DFT results

Calculations on YScF6 in Pmn21 with r2SCAN+rVV10 yield a net magnetic moment of 0.00 μB/atom.
With r2SCAN, we obtain for Y3WN5 in P63mc a net magnetic moment of 0.00 μB/atom.
Calculations on Cr4Si3 in P2 with r2SCAN yield a net magnetic moment of 0.08 μB/atom.
Calculations on Sr2ScO3Cl in C2/m with r2SCAN+rVV10 yield a net magnetic moment of 0.00 μB/atom.
Calculations on Zr2VSi in C2/m with r2SCAN yield a net magnetic moment of 0.00 μB/atom.
With r2SCAN+rVV10, we obtain for Sn2MoO4 in P1 a net magnetic moment of 0.00 μB/atom.
Calculations on Cr4Ge3 in C2/m with r2SCAN yield a net magnetic moment of 0.00 μB/atom.
Calculations on zinc-blende FeN in F-43m with PBEsol yield a net magnetic moment of 0.00 μB/atom.
With r2SCAN+rVV10, we obtain for GaSi2Sb in P63mc a net magnetic moment of 0.00 μB/atom.
With r2SCAN+U+rVV10, we obtain for MnF3 in P212121 a net magnetic moment of 1.00 μB/atom.
Calculations on PtAu2O5 in Imma with r2SCAN (remark: the magnetic order is undecided) yield a net magnetic moment of 0.08 μB/atom.
With r2SCAN+rVV10, we obtain for LaBiSnS5 in P21/m a net magnetic moment of 0.00 μB/atom.
With r2SCAN+rVV10, we obtain for CuPI5 in P21 a net magnetic moment of 0.00 μB/atom.
Calculations on BiAlSe2F4 in P21 with r2SCAN+rVV10 yield a net magnetic moment of 0.00 μB/atom.
With r2SCAN, we obtain for TaMo2C2 in P63cm a net magnetic moment of 0.00 μB/atom.
With r2SCAN, we obtain for Pr4Mn8GeSi3C4 in Pmm2 (remark: 4f moments left out) a net magnetic moment of 0.00 μB/atom.
With r2SCAN, we obtain for Ru5B2 in P63/mmc a net magnetic moment of 0.00 μB/atom.
With HSE06, we obtain for Ni3MnFe2O8 in Imma a net magnetic moment of 0.00 μB/atom.
Calculations on MgPt in P213 with r2SCAN yield a net magnetic moment of 0.00 μB/atom.
Calculations on WMnB in Cmcm with r2SCAN yield a net magnetic moment of 0.00 μB/atom.
With r2SCAN, we obtain for Sr2MoOS3 in Pca21 a net magnetic moment of 0.00 μB/atom.
Measurements on Ni0.75Pt0.25 (alloy) find a saturation moment per atom of 0.44 μB. With r2SCAN, we obtain for Ni3Pt in P63/mmc a net magnetic moment of 0.70 μB/atom.
Calculations on NiPdF4 in Pnc2 with r2SCAN+U yield a net magnetic moment of 0.00 μB/atom.
Calculations on Li2NiSi2 in P-3m1 with r2SCAN yield a net magnetic moment of 0.00 μB/atom.
With r2SCAN, we obtain for V4Mn2C3 in P4/mmm a net magnetic moment of 0.39 μB/atom.
With r2SCAN, we obtain for YGa3N4 in P63/mmc a net magnetic moment of 0.00 μB/atom.
Calculations on LaSn3Si3 in P3 with r2SCAN yield a net magnetic moment of 0.00 μB/atom.
With r2SCAN+rVV10, we obtain for ZnScInSe4 in P21/c a net magnetic moment of 0.00 μB/atom.
Calculations on AsF3 in Ama2 with r2SCAN+rVV10 yield a net magnetic moment of 0.00 μB/atom.
Calculations on BaZnTi2N4 in P4/nmm with r2SCAN+rVV10 yield a net magnetic moment of 0.00 μB/atom.
Calculations on ScCr2Co in P4/nmm with r2SCAN yield a net magnetic moment of 0.00 μB/atom.
With HSE06+D3, we obtain for PtIn2Te5 in R-3m a net magnetic moment of 0.00 μB/atom.